| Compound | Space group | System | Method | Remark | Result | expt. |
|---|---|---|---|---|---|---|
| silver antimonide (Ag₃Sb) | P6̄m2, no. 187 | under biaxial strain of -2% in the (0001) plane | DFT-PBE | - | calculated electronic band gap 0.00 eV | unstrained Ag3Sb (phase not stated): band gap = 0 eV (metallic, no gap) |
| Pb3ZrHf2O9 | Pm | - | DFT-PBE | - | hole effective mass (harmonic mean over directions) 0.636 m₀ | - |
| strontium aluminum zirconium oxide (SrAl₂ZrO₆) | I4̄2m, no. 121 | under an applied pressure of 10 GPa | DFT-PBEsol | - | unit-cell parameter a 5.098 Å; unit-cell edge length c 7.427 Å; ρ 5.658 g/cm3; mean nearest-neighbor separation 1.951 Å; minimum first-shell distance around Al 1.857 Å; longest Al–X distance (X = first-shell neighbor) 1.876 Å | - |
| Nb3MoO8 | Cmmm | -3% biaxial strain in the (100) plane, other dimensions held | SevenNet-0 (machine-learned potential) | - | elastic strain energy 39.01 meV per atom; average of the two in-plane principal stresses (tension taken as positive) -18.61 GPa | - |
| Cs2CuAlCl6 | Fm-3m | - | DFT-PBEsol | - | ρ 3.972 g/cm3; mean nearest-neighbor separation 2.608 Å; unit-cell parameter a 9.836 Å; mean bond length between the Al site and its 6 nearest neighbours 2.367 Å | - |
| rocksalt CGe | - | - | DFT-PBEsol | - | density of electronic states g(E) within roughly 0.2 eV on either side of the Fermi level 0.420 states/eV per atom; ⟨vF⟩ 6.988 10⁵ m/s; energy relative to the P63mc phase 756.6 meV per atom | - |
| CuPt-ordered InAs₀.₅Sb₀.₅ | - | - | PET-OMat-S (machine-learned potential) | without LO-TO splitting | highest Γ-point phonon frequency 191 cm⁻¹ | - |
| ZrTiSe4 | - | sheet | GFN1-xTB (tight binding) | without LO-TO splitting | highest Γ-point phonon frequency 240 cm⁻¹ | - |
| SeSnTeZn | R3m, no. 160 | - | DFT (LDA) | - | density of electronic states g(E) within roughly 0.2 eV on either side of the Fermi level 0.157 states/eV per atom; ⟨vF⟩ 6.441 10⁵ m/s; c11 56.28 GPa; c12 38.53 GPa; c13 6.34 GPa; c33 12.82 GPa | - |
| ordered W₁.₅Mo₁.₅BP | Amm2, no. 38 | - | DFT-PBE | - | density of electronic states g(E) within roughly 0.2 eV on either side of the Fermi level 0.547 states/eV per atom | - |
| C₂SiW | R3m, no. 160 | - | revTPSS | - | calculated electronic band gap 0.00 eV | - |
| vanadium manganese silicide (V₅Mn₅Si₆) | P31m, no. 157 | lattice fixed to that of Nb₅Mn₅Si₆ | DFT-r2SCAN | doubtful | density of electronic states g(E) within roughly 0.4 eV on either side of the Fermi level 0.493 states/eV per atom; DOS spin polarization near EF 1.63 %; largest single-site spin moment (m_max) 3.537 μB | - |
| ReS₂Se₂Ti | P3m1, no. 156 | - | rev-vdW-DF2 | - | ΔHf -0.73 eV per atom | - |
| Ag₂H₂OS | Pm, no. 6 | - | DFT-PBE | - | average volume per atom 15.5 Å³/atom | - |
| C14 TiZn2 | P63/mmc | -1.5% biaxial strain in the (0001) plane | DFT-PBEsol | - | unit-cell parameter a 4.907 Å; unit-cell edge length c 8.097 Å; ρ 7.027 g/cm3; mean nearest-neighbor separation 2.564 Å; minimum first-shell distance around Ti 2.871 Å; longest Ti–X distance (X = first-shell neighbor) 3.028 Å | unstrained TiZn2 (MgZn2 type (C14), P63/mmc): a = 5.064, c = 8.21 Å (X-ray diffraction) |
| ordered In₀.₅Ga₀.₅S₀.₂₅Se₀.₇₅ | P3m1, no. 156 | - | PBE+D3(BJ) | - | unit-cell parameter a 3.851 Å; unit-cell edge length c 16.18 Å; ρ 5.100 g/cm3; mean nearest-neighbor separation 2.541 Å; minimum first-shell distance around Se 2.502 Å; longest Se–X distance (X = first-shell neighbor) 2.619 Å | - |